Calculated properties

| Crystal | Symmetry | Method | Result |
|---|---|---|---|
| orthorhombic Li3Ru | Cmcm | DFT (r2SCAN) | calculated band gap 0.00 eV |
| Cu2Fe4S7 | C2 | DFT (r2SCAN) | calculated band gap 0.60 eV |
| monoclinic Y4CdS7 | Cm | r2SCANh | magnetization M 0.00 μ_B/atom |
| Li2Ga2O(BO3)2 | P21/m | hybrid DFT (HSE06) | calculated band gap 5.65 eV |